Relaxed structures from a DFT study of interstitial Na at the threading screw (c-type) dislocation in ZnO (P63mc)

They can include metastable forms and reference structures, such as a clean host or a free molecule. Learned potentials proposed many of the starting structures, and made any amorphous part.

The defect in the dipole's cell (NaO336Zn336, net moment 0.7 μB), relaxed in r2SCAN:
673
Lattice="17.7143 -19.567 2.6031 20.9673 19.567 -2.603 0 0 10.4225" pbc="T T T"
O 27.644 12.127 -1.505
O 18.053 12.095 -1.403
O 16.477 14.859 -1.413
O 21.228 12.133 -1.277
O 24.437 12.146 -1.311
O 19.62 14.966 -1.184
Zn 14.745 10.238 -1.053
O 22.837 14.96 -1.126
Zn 27.691 10.246 -0.926
Zn 16.387 12.965 -0.861
O 21.21 17.774 -0.882
Zn 16.381 7.478 -0.845
Zn 26.043 7.477 -0.775
Zn 17.999 10.226 -0.79
Zn 19.595 7.436 -0.658
Zn 21.215 10.254 -0.679
Zn 24.444 10.267 -0.722
Zn 26.086 13.046 -0.72
Zn 19.605 13.061 -0.661
Zn 17.973 4.651 -0.563
Zn 22.826 7.457 -0.631
Zn 22.838 13.056 -0.611
Zn 17.979 15.867 -0.586
Zn 21.209 4.66 -0.453
Zn 24.451 4.665 -0.503
Zn 21.222 15.849 -0.435
Zn 19.604 1.882 -0.206
Zn 22.832 1.886 -0.173
O 5.137 4.657 -0.123
Zn 17.934 -0.893 0.122
Zn 21.195 -0.896 0.136
Zn 1.9 0.9 0.064
Zn 5.127 0.888 0.076
Zn 37.358 0.892 0.092
O 8.306 4.775 0.082
Zn 14.592 -0.889 0.196
Zn 24.441 -0.874 0.21
Zn 8.317 0.842 0.18
Zn 34.104 0.937 0.174
O 9.768 2.127 0.167
O 34.007 4.608 0.166
O 29.156 -2.059 0.354
Zn 27.639 -0.774 0.413
O 9.988 7.459 0.431
Zn 16.341 -3.661 0.531
Zn 6.732 3.662 0.49
Zn 26.019 -3.658 0.649
O 11.644 4.646 0.61
O 11.589 10.258 0.592
O 30.757 4.537 0.685
O 30.925 -4.623 0.761
Zn 11.536 1.53 0.752
O 13.207 7.463 0.798
Zn 13.126 -3.591 0.859
Zn 32.461 3.572 0.863
Zn 9.826 3.918 0.926
Zn 8.278 6.574 0.863
O 29.235 7.421 0.893
O 14.802 10.265 0.927
Zn 27.591 -6.573 1.004
O 8.275 -4.617 1.076
Zn 29.109 -3.888 1.133
O 32.706 -1.995 1.148
Zn 30.826 -1.7 1.132
O 13.44 1.991 1.085
O 16.415 7.462 1.133
O 27.629 10.234 1.052
O 16.411 13.067 1.11
Zn 11.561 -6.5 1.234
O 9.952 -1.722 1.19
O 27.6 4.614 1.206
O 14.824 4.691 1.15
Zn 11.533 6.52 1.229
O 26.001 7.449 1.201
O 18.017 10.26 1.185
Zn 30.894 6.429 1.3
O 19.6 7.43 1.319
O 22.806 7.448 1.349
O 21.21 10.271 1.299
O 24.415 10.279 1.256
O 19.615 13.102 1.317
O 26.037 13.088 1.261
Zn 9.945 -9.322 1.363
Zn 30.848 -6.53 1.359
O 5.097 -4.612 1.385
O 17.978 4.605 1.416
Zn 13.131 9.33 1.402
O 22.82 13.092 1.366
O 18.011 15.93 1.393
Zn 9.969 -3.699 1.498
O 21.193 4.616 1.527
O 24.407 4.624 1.479
Zn 29.298 9.29 1.518
O 21.221 15.9 1.542
Zn 8.345 -6.514 1.6
O 6.71 -1.813 1.563
O 35.673 -1.751 1.623
O 29.151 1.689 1.624
Zn 14.736 12.124 1.56
Zn 32.516 -3.895 1.732
O 3.492 -1.806 1.712
O 16.339 1.763 1.681
O 25.983 1.802 1.734
Zn 29.248 3.67 1.71
Zn 13.138 3.819 1.665
Zn 27.669 6.524 1.699
Zn 14.745 6.579 1.667
Zn 16.361 9.339 1.712
Zn 27.662 12.073 1.734
O 19.569 1.803 1.775
O 22.793 1.811 1.809
Zn 26.051 9.32 1.797
Zn 17.991 12.116 1.829
Zn 16.378 14.907 1.801
Zn 17.962 6.512 1.916
Zn 19.596 9.311 1.894
Zn 22.825 9.329 1.929
Zn 24.447 12.13 1.922
Zn 6.756 -3.743 1.988
O 1.886 0.983 2.043
Zn 16.322 3.715 2.01
Zn 21.203 6.522 2.025
Zn 24.437 6.53 1.972
Zn 21.209 12.127 1.956
Zn 19.587 14.93 2.05
Zn 3.504 -3.731 2.149
O 17.92 -0.998 2.105
O 21.196 -0.983 2.12
O 5.144 0.982 2.062
O 37.299 1 2.066
Zn 26.053 3.742 2.092
Zn 22.833 14.916 2.106
O 14.559 -1.054 2.228
O 24.465 -0.986 2.2
Zn 11.069 -0.662 2.247
O 8.36 1.006 2.179
O 33.928 1.101 2.177
Zn 19.567 3.73 2.203
Zn 22.812 3.738 2.232
Zn 8.265 -0.933 2.263
Zn 34.011 -0.905 2.273
Zn 14.616 0.955 2.3
O 19.603 -14.904 2.41
O 19.571 -3.754 2.392
O 22.825 -3.749 2.439
Zn 5.122 -0.959 2.418
O 27.733 -1.022 2.437
Zn 37.299 -0.941 2.438
Zn 21.213 17.697 2.352
O 16.338 -14.897 2.479
O 16.317 -3.759 2.509
Zn 1.876 -0.948 2.453
Zn 30.302 0.556 2.519
Zn 17.942 0.941 2.478
Zn 21.177 0.948 2.531
Zn 27.511 0.939 2.514
O 6.755 3.753 2.48
O 17.97 -12.123 2.61
O 21.217 -12.113 2.593
O 19.589 -9.321 2.639
O 17.961 -6.531 2.617
O 21.202 -6.524 2.579
O 26.072 -3.749 2.635
Zn 24.394 0.959 2.556
O 24.429 -12.075 2.726
O 16.347 -9.345 2.746
O 22.821 -9.302 2.688
O 24.451 -6.526 2.703
O 11.542 1.103 2.689
O 14.709 -12.131 2.79
O 14.718 -6.582 2.812
O 13.076 -3.808 2.846
Zn 19.558 -1.831 2.828
Zn 3.514 1.83 2.777
Zn 35.69 1.848 2.83
O 8.344 6.562 2.838
O 26.07 -9.325 2.889
Zn 16.287 -1.812 2.865
Zn 22.811 -1.826 2.877
Zn 6.727 1.822 2.899
O 9.949 3.842 2.877
O 32.442 3.813 2.85
Zn 17.986 -15.869 2.971
Zn 21.217 -15.885 2.97
O 13.091 -9.337 3.002
O 27.677 -6.541 2.981
Zn 26.042 -1.82 3.05
O 30.911 -1.163 3.028
O 9.976 9.312 3.039
Zn 14.762 -15.867 3.121
O 11.453 -12.152 3.105
Zn 17.965 -4.625 3.136
Zn 21.187 -4.623 3.098
O 29.272 -3.775 3.102
Zn 5.107 4.632 3.097
Zn 19.602 -13.078 3.165
Zn 22.814 -13.083 3.225
Zn 19.59 -7.442 3.239
O 11.486 -6.52 3.213
Zn 24.406 -4.625 3.217
Zn 9.822 1.91 3.205
O 11.592 6.489 3.21
Zn 16.376 -13.075 3.26
Zn 17.993 -10.271 3.292
Zn 21.202 -10.26 3.268
O 9.877 -9.329 3.342
Zn 16.387 -7.467 3.348
Zn 22.799 -7.428 3.286
O 30.915 -6.5 3.34
Zn 14.77 -4.684 3.32
Zn 34.143 4.688 3.335
O 30.84 6.503 3.284
Zn 24.397 -10.232 3.402
Zn 13.195 -1.946 3.411
Zn 32.588 1.974 3.45
Zn 8.254 4.674 3.39
O 13.193 9.285 3.381
Zn 13.136 -13.097 3.492
Zn 14.762 -10.27 3.467
Zn 26.002 -7.455 3.487
Zn 27.561 -4.667 3.546
O 9.766 -3.848 3.466
O 29.241 9.306 3.499
O 14.808 12.093 3.537
Zn 13.159 -7.467 3.636
O 8.248 -6.557 3.579
Zn 29.154 -1.885 3.576
O 13.132 3.573 3.632
O 14.778 6.45 3.641
Zn 9.918 7.439 3.65
Zn 27.633 -10.245 3.665
O 32.523 -3.674 3.683
O 29.089 3.861 3.668
O 27.583 6.579 3.676
O 16.403 9.275 3.688
O 27.629 12.105 3.712
Zn 11.541 -10.293 3.773
Zn 29.237 -7.441 3.796
Zn 11.542 -4.635 3.809
O 26.009 9.337 3.773
Zn 11.526 10.242 3.827
O 18.042 12.084 3.803
O 16.479 14.877 3.77
Zn 11.471 4.633 3.863
Zn 30.892 4.622 3.863
O 17.992 6.456 3.894
O 19.623 9.277 3.87
O 22.82 9.307 3.907
O 21.228 12.125 3.935
O 24.435 12.15 3.9
Zn 9.945 -7.473 3.995
Zn 30.821 -4.652 3.989
O 6.682 -3.652 3.977
O 11.348 -1.388 3.964
O 16.362 3.638 3.987
O 21.208 6.475 4.002
O 24.407 6.482 3.951
Zn 13.113 7.43 4.048
O 19.627 14.944 4.032
O 3.469 -3.674 4.128
O 30.75 1.487 4.083
O 25.987 3.649 4.082
Zn 29.299 7.436 4.112
O 22.845 14.958 4.085
O 8.189 -0.797 4.243
O 19.579 3.67 4.18
O 22.794 3.671 4.21
Zn 14.742 10.223 4.162
Zn 9.56 -2.154 4.338
O 34.065 -0.794 4.266
O 14.599 0.836 4.298
Zn 14.676 4.599 4.341
Zn 27.684 10.226 4.291
Zn 16.379 12.991 4.323
O 21.232 17.759 4.333
Zn 8.272 -4.773 4.358
Zn 32.354 -1.817 4.375
O 1.865 -0.887 4.431
O 5.07 -0.879 4.397
O 37.312 -0.877 4.415
Zn 12.749 1.717 4.359
Zn 27.55 4.798 4.445
Zn 16.34 7.42 4.363
Zn 26.022 7.497 4.443
Zn 17.98 10.213 4.412
O 27.539 0.824 4.497
O 17.927 0.886 4.453
O 21.177 0.891 4.509
O 24.395 0.879 4.535
Zn 19.576 7.427 4.549
Zn 21.206 10.245 4.532
Zn 24.435 10.273 4.49
Zn 19.598 13.04 4.549
Zn 26.083 13.053 4.492
Zn 5.105 -4.657 4.612
Zn 28.915 2.177 4.579
Zn 22.813 7.455 4.581
Zn 22.834 13.055 4.601
Zn 17.979 15.825 4.642
Zn 17.925 4.632 4.651
Zn 24.414 4.664 4.712
O 19.596 -1.872 4.809
Zn 35.651 -1.856 4.838
Zn 16.228 1.849 4.809
O 3.562 1.882 4.756
O 35.804 1.933 4.799
Zn 21.181 4.655 4.757
Zn 21.226 15.837 4.774
O 17.97 -15.796 4.95
O 21.222 -15.813 4.95
Zn 6.684 -1.877 4.885
O 16.348 -1.876 4.852
O 22.863 -1.872 4.859
O 6.847 1.862 4.882
Zn 3.48 -1.881 4.952
O 26.168 -1.862 5.04
Zn 19.539 1.874 4.998
Zn 22.784 1.884 5.048
Zn 25.983 1.907 5.04
O 14.722 -15.776 5.093
O 19.604 -13.028 5.142
O 17.966 -4.645 5.114
O 21.22 -4.643 5.077
O 10.178 1.877 5.137
O 5.173 4.648 5.08
O 16.355 -13.018 5.236
O 22.838 -13.028 5.205
O 21.22 -10.231 5.246
O 19.598 -7.437 5.217
O 24.485 -4.64 5.2
O 17.99 -10.247 5.268
O 16.383 -7.479 5.324
O 22.841 -7.427 5.264
O 14.789 -4.773 5.298
Zn 17.974 -0.89 5.328
Zn 21.217 -0.897 5.348
Zn 1.936 0.903 5.268
Zn 5.18 0.889 5.29
Zn 37.405 0.906 5.275
O 34.185 4.84 5.312
Zn 17.984 -17.721 5.374
O 14.734 -10.221 5.443
O 24.448 -10.223 5.378
O 13.323 -2.13 5.386
Zn 24.473 -0.889 5.423
Zn 14.774 -0.846 5.409
Zn 8.519 0.878 5.381
Zn 34.262 0.882 5.367
O 32.839 2.219 5.415
O 8.421 4.647 5.359
O 13.113 -12.982 5.463
O 26.078 -7.448 5.462
O 27.719 -4.649 5.517
Zn 19.605 -14.934 5.643
O 13.099 -7.456 5.618
Zn 19.594 -3.673 5.626
O 29.528 -1.807 5.582
Zn 27.744 -0.823 5.645
O 10.002 7.442 5.628
Zn 16.383 -14.926 5.732
Zn 16.361 -3.662 5.721
Zn 22.826 -3.675 5.671
Zn 6.756 3.657 5.721
Zn 18.002 -12.127 5.845
Zn 21.209 -12.114 5.826
O 11.491 -10.254 5.753
O 29.312 -7.465 5.775
Zn 17.992 -6.476 5.843
Zn 21.206 -6.474 5.814
O 11.444 -4.647 5.806
O 11.636 4.64 5.835
O 11.586 10.237 5.805
Zn 19.603 -9.295 5.873
Zn 22.807 -9.283 5.926
Zn 24.429 -6.474 5.937
Zn 26.045 -3.652 5.885
O 30.802 4.695 5.856
Zn 14.784 -12.105 6.006
Zn 24.398 -12.098 5.973
Zn 16.403 -9.329 5.978
O 9.874 -7.464 5.978
O 30.937 -4.679 5.961
Zn 11.552 -1.549 5.96
Zn 31.03 1.549 5.977
O 13.195 7.435 6.023
Zn 26.028 -9.31 6.12
Zn 14.808 -6.579 6.062
Zn 13.261 -3.926 6.137
Zn 9.966 3.575 6.068
Zn 32.622 4.044 6.106
Zn 8.333 6.485 6.056
O 29.21 7.478 6.097
O 14.8 10.232 6.138
Zn 13.16 -9.327 6.227
Zn 27.642 -6.507 6.201
Zn 11.549 -12.134 6.327
O 8.257 -4.696 6.332
Zn 29.257 -3.683 6.274
O 9.647 -1.998 6.281
O 14.804 4.605 6.313
O 16.401 7.426 6.338
O 27.632 10.291 6.269
O 16.453 12.96 6.299
Zn 11.549 -6.527 6.414
O 32.572 -1.891 6.381
O 13.13 1.708 6.426
O 27.543 4.716 6.404
O 25.992 7.492 6.417
O 18.027 10.212 6.388
O 29.134 1.953 6.54
Zn 11.518 6.487 6.466
Zn 30.896 6.561 6.52
O 19.608 7.415 6.527
O 21.216 10.269 6.511
O 24.413 10.297 6.467
O 19.622 13.093 6.53
O 26.047 13.111 6.471
Zn 9.946 -9.336 6.57
Zn 30.845 -6.541 6.6
O 5.099 -4.606 6.591
O 17.982 4.606 6.633
O 22.811 7.448 6.559
Zn 13.129 9.305 6.612
O 22.827 13.1 6.578
O 18.008 15.921 6.633
Zn 13.112 3.683 6.73
O 21.208 4.61 6.737
O 24.421 4.619 6.69
Zn 29.295 9.34 6.734
Zn 8.335 -6.587 6.848
Zn 32.494 -3.818 6.805
O 35.708 -1.815 6.827
O 16.374 1.806 6.806
Zn 14.733 6.499 6.839
Zn 14.745 12.093 6.757
O 21.233 15.902 6.753
Zn 9.942 -3.831 6.857
O 3.507 -1.805 6.933
O 6.743 -1.769 6.857
Zn 30.876 -1.103 6.909
Zn 29.264 3.886 6.886
Zn 16.36 9.304 6.913
O 19.59 1.806 6.979
O 22.836 1.806 7.027
O 26.088 1.793 7.007
Zn 27.659 6.595 6.958
Zn 26.058 9.363 7.014
Zn 18.031 12.052 7.043
Zn 16.472 14.749 7.035
Zn 17.964 6.513 7.124
Zn 19.614 9.292 7.106
Zn 22.835 9.33 7.139
Zn 24.462 12.148 7.133
Zn 6.758 -3.722 7.188
O 1.95 0.978 7.25
Zn 16.324 3.735 7.232
Zn 21.213 6.515 7.236
Zn 24.445 6.531 7.179
Zn 21.225 12.125 7.167
O 18.038 -17.665 7.35
O 17.955 -0.985 7.316
O 21.22 -0.977 7.329
O 5.196 0.992 7.273
O 34.354 0.958 7.342
O 37.433 0.982 7.257
Zn 26.08 3.751 7.329
Zn 19.609 14.923 7.259
Zn 22.851 14.925 7.317
Zn 3.51 -3.731 7.367
O 14.729 -1.018 7.411
O 24.488 -0.982 7.404
Zn 34.038 -0.969 7.433
O 8.549 1.047 7.414
Zn 19.577 3.732 7.408
Zn 22.828 3.735 7.448
Zn 8.462 -0.961 7.486
Zn 12.028 0.627 7.474
Zn 14.823 0.919 7.499
O 19.629 -14.903 7.622
O 19.591 -3.744 7.605
O 22.838 -3.745 7.649
O 27.801 -1.014 7.626
Zn 37.31 -0.951 7.623
Zn 5.136 -0.947 7.645
O 31.429 0.691 7.602
Zn 21.229 17.702 7.557
O 16.379 -14.886 7.709
O 16.338 -3.753 7.711
Zn 1.888 -0.949 7.666
Zn 17.961 0.956 7.673
Zn 21.205 0.955 7.739
Zn 27.797 1.027 7.738
O 6.777 3.753 7.699
O 17.997 -12.113 7.822
O 21.24 -12.119 7.805
O 17.979 -6.525 7.823
O 21.215 -6.525 7.792
Zn 24.465 0.965 7.772
O 24.472 -12.124 7.948
O 19.606 -9.319 7.851
O 22.84 -9.317 7.902
O 24.455 -6.524 7.914
O 26.078 -3.731 7.859
O 11.539 -1.133 7.908
O 14.777 -12.043 7.984
O 16.378 -9.313 7.955
O 14.744 -6.561 8.039
Zn 19.588 -1.821 8.046
Zn 3.567 1.837 7.986
Zn 6.822 1.806 8.047
Zn 32.892 2.006 8.046
O 8.361 6.569 8.03
O 26.073 -9.341 8.096
O 13.137 -3.852 8.089
Zn 16.367 -1.823 8.138
Zn 22.836 -1.82 8.088
Zn 35.906 1.853 8.099
O 10.015 3.793 8.056
O 32.495 3.876 8.088
Zn 18.012 -15.872 8.186
Zn 21.243 -15.885 8.179
O 13.106 -9.303 8.208
O 27.674 -6.571 8.176
Zn 14.774 -15.867 8.311
O 11.482 -12.087 8.315
Zn 17.988 -4.622 8.336
Zn 21.204 -4.623 8.309
O 29.289 -3.818 8.253
Zn 26.078 -1.783 8.251
Zn 5.13 4.625 8.32
Zn 19.619 -13.078 8.376
Zn 22.831 -13.095 8.44
O 11.484 -6.494 8.397
Zn 24.417 -4.62 8.433
Zn 13.268 -1.923 8.437
O 11.592 6.505 8.447
Zn 16.393 -13.059 8.459
Zn 18.008 -10.265 8.506
Zn 21.214 -10.265 8.48
Zn 19.602 -7.441 8.45
Zn 22.81 -7.438 8.496
Zn 8.321 4.669 8.526
O 30.864 6.547 8.498
Zn 24.414 -10.27 8.607
O 9.875 -9.285 8.552
Zn 16.413 -7.449 8.575
O 30.904 -6.541 8.579
Zn 14.834 -4.678 8.605
Zn 9.906 1.931 8.617
Zn 34.207 4.698 8.617
O 13.194 9.307 8.592
Zn 13.212 -12.937 8.73
Zn 14.79 -10.206 8.686
Zn 26.001 -7.47 8.688
Zn 27.58 -4.689 8.703
O 13.317 3.833 8.699
O 29.243 9.311 8.711
O 14.811 12.11 8.741
Zn 13.163 -7.435 8.836
O 8.295 -6.456 8.822
O 32.622 -3.961 8.782
O 9.943 -3.588 8.825
Zn 29.089 -1.958 8.801
O 29.219 3.875 8.797
O 14.829 6.543 8.819
Zn 27.631 -10.27 8.874
O 27.606 6.54 8.927
Zn 9.916 7.441 8.872
O 16.418 9.318 8.893
Zn 11.549 -10.23 8.985
Zn 29.221 -7.465 9.014
O 31.028 -1.496 8.967
Zn 11.541 4.618 9.036
O 26.021 9.331 8.988
Zn 11.523 10.242 9.037
Zn 11.609 -4.642 9.061
Zn 30.935 4.676 9.095
O 18.008 6.473 9.106
O 19.632 9.283 9.084
O 22.825 9.309 9.118
Zn 9.961 -7.436 9.229
Zn 30.822 -4.67 9.178
O 6.713 -3.642 9.166
O 11.746 1.362 9.186
O 16.4 3.643 9.221
O 21.219 6.478 9.213
O 24.414 6.485 9.156
Zn 13.131 7.447 9.239
O 3.492 -3.669 9.344
O 26.027 3.673 9.304
Zn 29.305 7.443 9.334
O 19.61 3.673 9.386
O 22.819 3.679 9.424
Zn 6.732 -7.424 9.545
Zn 8.395 -4.61 9.527
Zn 10.309 -1.73 9.547
O 8.472 -0.838 9.484
O 34.063 -0.813 9.456
Zn 31.638 0.185 9.477
O 14.907 0.785 9.478
Zn 32.785 -2.281 9.623
O 1.889 -0.889 9.647
O 5.149 -0.887 9.622
O 37.326 -0.869 9.611
Zn 13.531 2.137 9.565
Zn 27.697 4.688 9.641
Zn 14.807 4.758 9.599
O 27.666 0.82 9.691
O 18.02 0.875 9.652
O 21.221 0.89 9.716
O 24.44 0.89 9.745
Zn 5.146 -4.632 9.825
Na 29.567 1.995 9.857
Zn 6.844 -1.855 9.989
O 19.567 -1.871 10.026
O 3.517 1.883 9.966
O 6.752 1.879 10.035
O 16.269 -1.864 10.122
O 22.838 -1.871 10.07
Zn 35.687 -1.837 10.059
Zn 16.403 1.868 10.132
O 35.702 1.898 10.081
O 17.998 -15.797 10.168
O 21.243 -15.806 10.159
Zn 3.528 -1.87 10.153
O 26.1 -1.871 10.237
O 32.356 1.786 10.153
Zn 26.114 1.88 10.152
O 14.744 -15.79 10.308
O 17.935 -4.638 10.318
O 21.2 -4.642 10.288
O 16.361 -13.006 10.441
O 19.605 -13.019 10.354
O 22.838 -13.036 10.418
O 19.579 -7.43 10.429
O 24.451 -4.651 10.412
O 12.939 -1.884 10.368
O 17.974 -10.227 10.484
O 21.21 -10.23 10.457
O 22.823 -7.432 10.473
Zn 18.071 -17.72 10.596
O 24.435 -10.238 10.582
O 16.34 -7.433 10.55
O 14.679 -4.65 10.574
O 13.138 -12.984 10.708
O 14.731 -10.21 10.663
O 26.04 -7.485 10.666
O 27.626 -4.749 10.685
O 13.084 -7.44 10.815
Zn 19.574 -3.674 10.835
Zn 16.408 -14.911 10.918
Zn 19.629 -14.923 10.853
O 27.687 -10.254 10.855
Zn 22.806 -3.672 10.882
Zn 21.215 -12.113 11.038
O 11.496 -10.233 10.963
O 29.3 -7.459 10.997
Zn 21.194 -6.473 11.024
O 11.453 -4.647 11.033
Zn 18.006 -12.111 11.054
Zn 19.598 -9.289 11.084
Zn 22.803 -9.288 11.132
Zn 17.978 -6.467 11.063
Zn 24.412 -6.482 11.145
Zn 14.809 -12.086 11.237
Zn 24.408 -12.115 11.172
Zn 16.391 -9.292 11.194
O 9.884 -7.446 11.205
Zn 26.011 -9.337 11.332
Zn 14.754 -6.491 11.261
Zn 13.162 -9.299 11.445
Zn 11.571 -12.104 11.547
O 17.986 -17.674 12.577
